Calculated properties

Formula	Symmetry	Case	Theory	Remark	Formation energy [eV]
Zr2In9	P-3, #147	neutral vacancy on the In sublattice (11-fold site), 33-atom supercell, In-rich conditions	DFT-LDA	doubtful: it includes the strain energy of another functional's geometry	0.8
Ti2Co2Ni2GaAl	P-4m2, #115	neutral antisite Co on the Ga sublattice, vs. pure elements, 32 atoms/cell	GGA-PBEsol	-	1.5